Crystal & Space group & Case & Theory & Activation energy for dissociative chemisorption of H$_{2}$S(g) (ML potential energies and geometries) [eV] & H$_{2}$S dissociation barrier from the adsorbed state, with energies and relaxed structures from a machine-learned interatomic potential [eV] \\
\hline
Pb$_{4}$Pt & P4/nbm, #125 & (001) slab & PET-MAD (on structures that it relaxed, not DFT) & 0.54 & 0.72 \\